Computed values

Formula & Symmetry & Method & Bulk modulus B [GPa] \\
\hline
tetragonal Co$_8$Ge & I4/mmm, tetragonal & GGA-PBEsol & 228 \\
Zr3AlC & P4/mbm & r²SCAN & 142 \\